Simulation summary

Crystal	Space group	System	Method	Remark	Surface energy σ [J/m2]
ordered In₀.₅Ga₀.₅Bi(11-20) surface	R-3m, No. 166	6.4 Å thick film	DFT (r2SCAN)	doubtful: it includes the strain energy of another functional's geometry	0.40